Calculated properties

Si0.5Ge0.5(100)-(2×1):H with one H per dimer atom, surface Si atom (bonded to H, 2 Si and Ge; 0.1 Å below the surface's top heavy atom) by r2SCAN ΔSCF on r2SCAN+rVV10 geometries (remark: one random arrangement of the alloy) → vacuum-referenced Si 2p3/2 core-level binding energy calibrated against one experimental peak 104.13 eV, Si 2p3/2 binding energy shift relative to the substrate peak 0.18 eV, initial-state component of the Si 2p3/2 binding energy shift with respect to the substrate line -0.11 eV, Si 2p3/2 final-state shift vs. the substrate line 0.29 eV
bare Si(100), with buckled dimers (p(2×2)), surface Si atom (bonded to 4 Si; 1.5 Å below the surface's top heavy atom; one of 8 alike) by r2SCAN ΔSCF on r2SCAN+rVV10 geometries → vacuum-referenced Si 2p3/2 core-level binding energy calibrated against one experimental peak 104.27 eV, Si 2p3/2 binding energy shift relative to the substrate peak 0.03 eV, initial-state component of the Si 2p3/2 binding energy shift with respect to the substrate line 0.08 eV, Si 2p3/2 final-state shift vs. the substrate line -0.05 eV
clean (010)-oriented NiSi surface (Pnma convention, b shorter than a and c), surface Si atom (bonded to 4 Ni, and to C of the adsorbate; 0.1 Å above the adsorbate-free surface's top heavy atom) beside intact adsorbed CF, adsorbate coverage of 0.89 per nm² by r2SCAN ΔSCF on r2SCAN+rVV10 geometries (remark: its lab check passed, but had no case like this; the thin slab distorts; the surface is metastable, as it has a lower form; a bond of the surface opens) → BE(Si 2p3/2) relative to the Fermi edge with single-line experimental calibration 99.17 eV, Si 2p3/2 binding energy shift relative to the substrate peak -0.40 eV, initial-state component of the Si 2p3/2 binding energy shift with respect to the substrate line -0.34 eV, Si 2p3/2 final-state shift vs. the substrate line -0.06 eV
Ir(111) slab with a p(2×2) array of O adatoms in threefold fcc positions (¼ monolayer), Si atom (in H4NSi3; bonded to H and N, and to O and Ir of the surface) of reacted trisilylamine (split into H4NSi3 (on Ir and O) and 5 × H (on Ir)), adsorbate coverage of 0.98 per nm² by r2SCAN ΔSCF on r2SCAN+rVV10 geometries (remark: its lab check passed, but had no case like this; other products may be lower) → BE(Si 2p3/2) relative to the Fermi edge with single-line experimental calibration 100.37 eV
surface of dried amorphous SiO2, with exposed Si atoms under strain and 1.4 free OH per square nanometre, surface Si atom (bonded to 4 O, and to P of the adsorbate; 1.5 Å below the adsorbate-free surface's top heavy atom) beside intact adsorbed PH3, adsorbate coverage of 0.69 per nm² by PBEsol ΔSCF on r2SCAN+rVV10 geometries (remark: its lab check passed, but had no case like this; one small patch, and a learned potential made the glass; the surface is metastable, as it has a lower form) → silicon 2p3/2 ionisation energy referred to the adsorbate-free surface's vacuum level after calibration against a single measured line 109.03 eV, Si 2p3/2 binding energy shift relative to the substrate peak 0.46 eV
bare α-Al2O3(0001), Si atom (in SiH3; bonded to 3 H, and to O of the surface) of reacted SiH4 (split into SiH3 (on Al and O) and H (on Al)), coverage 0.73 per nm² by HSE06 ΔSCF on r2SCAN+rVV10 geometries (remark: its lab check passed, but had no case like this; other products may be lower) → silicon 2p3/2 ionisation energy referred to the adsorbate-free surface's vacuum level after calibration against a single measured line 107.13 eV
fluorinated monoclinic HfO2(-111), with 18.3 F per nm², Si atom (bonded to 2 N and 2 C) of intact adsorbed SiMe2(NMe2)2, coverage 0.76 per nm² by HSE06 ΔSCF on r2SCAN+rVV10 geometries (remark: its lab check passed, but had no case like this; the surface is metastable, as it has a lower form; a bond of the surface opens) → silicon 2p3/2 ionisation energy referred to the adsorbate-free surface's vacuum level after calibration against a single measured line 109.05 eV
pristine surface of amorphous InGaZnO4, Si atom (bonded to 3 H and N; Si-N 1.78 Å) of intact adsorbed trisilylamine, adsorbate coverage of 0.86 per nm² by r2SCAN ΔSCF on r2SCAN+rVV10 geometries (remark: its lab check passed, but had no case like this; one small patch, and a learned potential made the glass; at best metastable, as a reacted form is lower) → silicon 2p3/2 ionisation energy referred to the adsorbate-free surface's vacuum level after calibration against a single measured line 106.61 eV